Computed values

Calculations on Ba4Sn3O10 (I4/mmm) with r2SCAN yield a mean atoms-in-molecules (AIM) charge on Ba of 1.57 e, a mean atoms-in-molecules (AIM) charge on Sn of 2.56 e and a mean atoms-in-molecules (AIM) charge on O of -1.40 e.
Calculations on Ga10PdSr3O20 (#12) with r2SCAN yield a V/N of 12.9 Å3/atom.